Calculated properties

Task: estimate the CCSD(T)//ωB97X-D3(BJ) result for the bimolecular gas-phase exchange HfCl4 + Si2H6 → HfHCl3 + SiH3SiH2Cl (remark: not checked against measurements).
Answer: reaction enthalpy at 298 K 116.8 kJ/mol

Task: estimate the r²SCAN-D4//PBE0-D3(BJ) result for the gas-phase reaction ReF6 + NH3 → ReF5(NH2) + HF (remark: not checked against measurements; spin-orbit coupling is treated only roughly).
Answer: reaction enthalpy at 298 K -7.8 kJ/mol

Q: What does ωB97M(2)//PBE0-D3(BJ) give for the gas-phase reaction WOF4 → WOF3 + F?
A: The reaction enthalpy at 298 K is 537.4 kJ/mol.

Task: estimate the ωB97M-V//ωB97X-D3(BJ) result for the homogeneous gas-phase protolytic reaction between MoO2I2 and HCl producing MoO2ClI and HI (remark: this method missed its lab check on transition metals' reaction enthalpies).
Answer: reaction enthalpy at 298 K -2.0 kJ/mol, Gibbs energy of reaction at 100 °C and 1 bar -5.3 kJ/mol, Gibbs energy of reaction at 200 °C and 1 bar -6.3 kJ/mol, Gibbs energy of reaction at 300 °C and 1 bar -7.4 kJ/mol and Gibbs energy of reaction at 400 °C and 1 bar -8.5 kJ/mol

Task: estimate the PBE0-D3(BJ) result for the gas-phase reaction SiH4 → SiH3 + H (remark: not checked against measurements).
Answer: reaction enthalpy at 298 K 365.3 kJ/mol and reaction entropy at 298 K and 1 bar 127 J/(mol K)

Q: What does ωB97M(2)//PBE0-D3(BJ) give for the gas-phase reaction AlI3 → AlI2 + I (remark: not checked against measurements)?
A: The reaction enthalpy at 298 K is 324.3 kJ/mol.

Task: estimate the r²SCAN-D4//ωB97X-D3(BJ) result for the gas-phase reaction CoCp(CO) + SiF(OH)(OSiH3)2 → CoH(OSiF(OSiH3)2)Cp(CO) (second reactant: a molecular model of a silanol beside a fluoride; surface modeled: silica) (remark: not checked against measurements; a species has a lower, rearranged form).
Answer: reaction enthalpy at 298 K -36.0 kJ/mol

Q: What does ωB97M-V//ωB97X-D3(BJ) give for the bimolecular gas-phase exchange SnCl2 + AlH3 → SnHCl + AlH2Cl (remark: not checked against measurements)?
A: The reaction enthalpy at 298 K is -16.5 kJ/mol, the Gibbs energy of reaction at 100 °C and 1 bar is -22.0 kJ/mol, the Gibbs energy of reaction at 200 °C and 1 bar is -23.6 kJ/mol, the Gibbs energy of reaction at 300 °C and 1 bar is -25.2 kJ/mol and the Gibbs energy of reaction at 400 °C and 1 bar is -26.8 kJ/mol.